Computed values

2H-CuGaO2 (P6_3/mmc, hexagonal)
functional: r²SCAN
enthalpy of formation: -1.51 eV/atom

Cs5KAs2 (P-6m2)
functional: PET-OMat-S (machine-learned potential)
atomic volume: 49.0 Å³ per atom

ordered MgSn0.5Si0.5N2 (Pm, monoclinic), superlattice with 2/2 periodicity
functional: AK13
m_e*: 0.34 m_0

Ga2Te3 (I41md)
functional: HSE
calculated density: 4.783 g/cc
average nearest-neighbour interatomic distance: 2.604 angstrom
lattice constant a: 7.761 angstrom
cell length c: 12.04 angstrom
mean separation ⟨d⟩ between gallium and its 4 closest neighbors: 2.648 angstrom
experimental value: Ga2Te3 (zinc blende, F-43m): density 5.57 g/cm³

CsBiTe2 (R3m)
functional: HSE
m_e*: 0.16 m_0

InBiV2O8 (I-4), 1 + 1 superlattice
functional: MS0
remark: doubtful: it includes the strain energy of another functional's geometry
enthalpy of formation: -2.07 eV/atom

rutile VO2 (P42/mnm)
functional: TASK
electronic density of states near the Fermi level (within about 0.4 eV): 0.476 states/eV per atom
DOS spin polarization near E_F: 100 %
highest spin magnetic moment among all atomic sites: 1.236 μB

CoNiPdInSb (Pmc21), 2 + 2 superlattice
functional: GGA-PBEsol
enthalpy of formation: -0.18 eV/atom

Lu6InPbC2 (lutetium indium lead carbide) (P4/mmm, tetragonal), superlattice with 1/1 periodicity
functional: r²SCAN
calculated density: 10.73 g/cc
average nearest-neighbour interatomic distance: 2.573 angstrom
lattice constant a: 4.762 angstrom
cell length c: 9.524 angstrom
mean separation ⟨d⟩ between lead and its 12 closest neighbors: 3.389 angstrom
mean separation ⟨d⟩ between indium and its 12 closest neighbors: 3.346 angstrom

Mo3Rh (Pm-3n)
functional: rMS-RPBEl
enthalpy of formation: 0.00 eV/atom

CdSSe2 (C2/m, monoclinic)
functional: SevenNet-0 (machine-learned potential)
Debye temperature from elastic constants: 166.6 K

HfZr3Ti3In intermetallic (P-6m2, hexagonal), superlattice with 1/1 periodicity
functional: PET-OMat-S (machine-learned potential)
C44: 25.99 GPa
maximum phonon frequency at Γ (simulation cell): 194.2 1/cm
ν_VRH: 0.362
polycrystalline longitudinal sound velocity: 4.276 km s⁻¹
transverse acoustic velocity v_T in polycrystalline form: 1.988 km s⁻¹
Debye temperature from elastic constants: 242.3 K

NbSeS (R3m, rhombohedral), superlattice with 4/4 periodicity
functional: r2SCAN+D3(BJ)
C33: 51.03 GPa
C44: 11.39 GPa
ν_VRH: 0.262

TaNi3AlGa (Pmmm), 1 + 1 superlattice
functional: r²SCAN
atomic volume: 12.5 Å³ per atom

ZrTaC2 (zirconium tantalum carbide) (R-3m, rhombohedral), superlattice with 1/1 periodicity
functional: DFT-LDA
electronic density of states near the Fermi level (within about 0.4 eV): 0.273 states/eV per atom

In3AsSb2 (F222, orthorhombic)
functional: HSE12
electronic density of states near the Fermi level (within about 0.4 eV): 0.339 states/eV per atom

NiPtAuZn (P4/mmm), 1 + 1 superlattice
functional: r2SCAN+SOC
electronic density of states near the Fermi level (within about 0.4 eV): 0.705 states/eV per atom
highest spin magnetic moment among all atomic sites: 0.550 μB
largest absolute orbital contribution to an atom's magnetic moment: 0.025 μB

LaZrCo2SiGe (P2/m, monoclinic), superlattice with 1/1 periodicity
functional: r²SCAN
calculated density: 6.866 g/cc
average nearest-neighbour interatomic distance: 2.571 angstrom
lattice constant a: 7.139 angstrom
cell parameter along the b axis: 4.188 angstrom
cell length c: 7.260 angstrom
conventional unit-cell parameter β: 90.06 deg

ordered YIn0.5Ga0.5CO (P3m1, trigonal), superlattice with 2/2 periodicity
functional: HSE
calculated bandgap: 2.15 eV

PdCuTe4 (palladium copper telluride) (P2/m, monoclinic)
functional: HSEsol
electronic density of states near the Fermi level (within about 0.4 eV): 0.419 states/eV per atom

MgZn3Hg2TeSSe4 (Cm, monoclinic), superlattice with 2/2 periodicity
functional: GGA-PBEsol
orientationally averaged effective hole mass (harmonic average): 0.157 m_0

LaGaTeSe (Pm, monoclinic), superlattice with 2/2 periodicity
functional: r²SCAN
m_e*: 0.50 m_0

AlTe (P63/mmc)
functional: r2SCAN+D3(BJ)-ATM
electronic density of states near the Fermi level (within about 0.4 eV): 0.306 states/eV per atom

SrGeN (P4/nmm, tetragonal)
functional: r²SCAN
calculated density: 5.189 g/cc
average nearest-neighbour interatomic distance: 2.072 angstrom
lattice constant a: 3.871 angstrom
cell length c: 7.441 angstrom
mean separation ⟨d⟩ between strontium and its 5 closest neighbors: 2.707 angstrom

TiCo2Si (Fm-3m)
functional: GGA-PBEsol
calculated bandgap: 0.00 eV

ordered Mg0.5Zn0.5Se (P-42_1m, tetragonal), superlattice with 2/2 periodicity
functional: GLLB-SC
orientationally averaged effective hole mass (harmonic average): 0.693 m_0

LaCo2BC (I4mm)
functional: r2SCAN+SOC
electronic density of states near the Fermi level (within about 0.4 eV): 0.389 states/eV per atom

Zr8NiPtAlGa (P4, tetragonal), superlattice with 2/2 periodicity
functional: r²SCAN
electronic density of states near the Fermi level (within about 0.4 eV): 1.172 states/eV per atom

Mn2VSi (manganese vanadium silicide) (F-43m, cubic)
functional: SevenNet-0 (machine-learned potential)
G_VRH: 26.90 GPa
Young's modulus E in the Hill approximation: 77.12 GPa
C11: 217.0 GPa
C12: 182.3 GPa
C44: 36.11 GPa
ν_VRH: 0.434

ordered Cd0.5Hg0.5CN2 (P-3m1, trigonal), superlattice with 3/3 periodicity
functional: r²SCAN
enthalpy of formation: 0.21 eV/atom

GeSe2 (P2_1/c, monoclinic)
functional: MACE-MPA-0+D3(BJ) (machine-learned potential)
atomic volume: 26.8 Å³ per atom

Nb5V5Pd2 (Pmma), 2 + 2 superlattice
functional: r²SCAN
remark: doubtful: two programs disagree under PBEsol
extinction coefficient κ (λ = 589 nm): 4.118